Computed values

Within r2SCAN ΔSCF on r2SCAN+rVV10 geometries, an F atom (bonded to Hf of the surface) of reacted HF (split into F (on Hf) and H (on O)) on hydroxylated monoclinic HfO2(001) surface (7.6 bridging OH/nm²) (θ = 0.95 nm⁻²) (remark: not checked against measurements; other products may be lower) is found to have a F 1s XPS chemical shift referenced to the F atom bonded to H in the free HF molecule of -5.31 eV, a F 1s CLS in the initial-state approximation, relative to F bonded to H in isolated HF molecules of -1.72 eV and an electronic relaxation part of the fluorine 1s XPS shift, referenced to F attached to H in HF vapour of -3.59 eV.
Within harmonic transition-state theory on r2SCAN+rVV10//rev-vdW-DF2, the elementary step Ru(acac)2(CO)2* → Ru(acac)2(CO)* + CO* on Ru(0001) with 15.7 Zn nm⁻² preadsorbed (1.59 nm² cell, acac: acetylacetonate) (remark: the same calculation in rev-vdW-DF2 missed its lab check on clean surfaces' barriers; may be too fast, as any rise to the separated fragments isn't counted) is found to have a log10 of the forward rate constant in s⁻¹ at 200 °C of -2.9, a log10 of the forward rate constant in s⁻¹ at 300 °C of -0.3, a log10 of the forward rate constant in s⁻¹ at 400 °C of 1.6 and a base-10 logarithm of the reactive sticking coefficient at 300 °C of -13.4.
Within r2SCAN + one-dimensional multiphonon theory with HSE06 coupling, the complex formed by a substitutional Hf impurity at the Al site and H at an interstitial site in alpha-Al2O3 (total magnetization (μB): 0 for q = +2, 1 for q = +1, metastable minimum for q = +2) (remark: one charge is never the lowest (negative U); the pair isn't bound at some charges; one vibration describes it poorly; depends on where the coupling is taken; such values missed their lab check badly, and real capture can be far faster) is found to have a direct multiphonon hole capture cross-section at 300 K, charge state +1 of 7.9e-18 cm².
An O atom (bonded to 2 In, 1 Ga and 1 Zn; 3.59 Å from the defect) at an O vacancy (charge +2; the missing O was bonded to 1 In and 2 Ga; nearest metals In at 1.9 Å, Ga at 2.5 Å, Ga at 2.6 Å, Ga at 3.0 Å and Ga at 3.3 Å) in a-In–Ga–Zn–O with cation ratio In:Ga:Zn = 2:3:1 was studied in DFT-r2SCAN (remark: such values missed their lab check; a learned potential made the glass), where its ¹⁷O quadrupolar coupling constant C_Q equals 4.21 MHz and its quadrupole asymmetry parameter η equals 0.58.
Within DFT-r2SCAN, an O atom (bonded to 2 In and 2 Zn at 2.02 to 2.26 Å) in amorphous In-Ga-Zn oxide (In:Ga:Zn = 5:1:3) (defect-free, quenched sample 6) (remark: such values missed their lab check; a learned potential made the glass) is found to have a ¹⁷O quadrupolar coupling constant C_Q of 4.09 MHz and a quadrupole asymmetry parameter η of 0.32.
Within r2SCAN+rVV10, a 5-layer stack of InSe in AbbA BccB AbbA CaaC AbbA stacking (atomic planes listed from the bottom, A/B/C for anions and a/b/c for cations) (remark: not checked against measurements) is found to have a CBM at Γ vs. vacuum (top surface) of -4.577 eV, a contribution of layer 1 from the bottom to the conduction band minimum of 15 %, a contribution of layer 2 from the bottom to the conduction band minimum of 25 %, a contribution of layer 3 from the bottom to the conduction band minimum of 27 %, a contribution of layer 4 from the bottom to the conduction band minimum of 21 % and a contribution of layer 5 from the bottom to the conduction band minimum of 13 %.
An O atom (bonded to 2 In and 1 Ga at 1.85 to 2.25 Å) in a-In–Ga–Zn–O with cation ratio In:Ga:Zn = 3:2:1 (pristine structure from quench run 8) was studied in HSE06 on r2SCAN geometries (remark: such values missed their lab check; a learned potential made the glass), where its ¹⁷O quadrupolar coupling constant C_Q equals 5.23 MHz.
Within r2SCAN-D4/SMD//B3LYP-D4, NH4⁺-assisted Ge–Si cleavage by aqueous HF2⁻ in the GeH(SiH3)(OH)-SiH3 model of SiGe (3 extra explicit H2O, preassociated etchant at 1 mol/L, alternative to the lowest path found, direct route, no adduct) (remark: this method missed its lab check; ωB97M-V's barriers for Ge and SiGe are far above those from measured etch rates) is found to have a Gibbs free energy of activation ΔG‡ at 25 °C for the greatest climb from the reactants or any previously reached minimum of 147.2 kJ mol⁻¹.
planar-constrained hexagonal h-AlN with 8.33% of the cations replaced by Zn and 8.33% by Hf (pinned to the wurtzite polymorph's (0001) surface mesh, biaxial in-plane strain of +3%, cation disorder from a single Al40Zn4Hf4N48 SQS) was studied in DFT-PBEsol (remark: not checked against measurements), where its lattice constant a equals 3.264 Å and its c-axis lattice parameter equals 4.366 Å.
Within rev-vdW-DF2, an ordered monolayer of the sulfonic acid C6H6O3S (R-SO3H → RSO3* + H*, R = phenyl, H* on a surface anion) on bare RuO2(110) surface (2.55 molecules/nm², 1 per cell) (remark: this kind of calculation missed its lab check; r2SCAN+rVV10's magnetism here may be an artefact; without spin, though the layer may be magnetic) is found to have a ML thickness (top atom of uncoated substrate to top atom of film, leaving out H) of 4.3 Å.
The band of the Ge-H stretch of GeH bonded to three Ge (one mode per cell) beside the reacting site before the step SiH3CH3(g) → SiH2CH3* + H* (at two bonded surface atoms (bare Ge and bare Ge)) on otherwise hydrogen-terminated Ge(110) surface (1.4 nm² surface cell) was studied in r2SCAN+rVV10, where its bond length averaged over the stretching bonds equals 1.550 Å and its longitudinal interatomic force constant (Cartesian IFC) of the bond equals 14.3 eV/Å².
the Si-Si bond oxidation of SiF3-SiF3 (silicon cluster model) by HO2⁻ in aqueous solution (with 3 extra water molecules treated explicitly, 1 mol L⁻¹ etchant, oxidation via a multistep mechanism) was studied in PBE0-D3(BJ)/SMD//B3LYP-D4 (remark: this method missed its lab check), where its Gibbs free energy of activation ΔG‡ at 25 °C for the greatest climb from the reactants or any previously reached minimum equals 28.8 kJ mol⁻¹ and its base-10 logarithm of the per-bond Eyring rate in s⁻¹ at 25 °C and an etchant concentration of 1 mol L⁻¹ equals 7.7.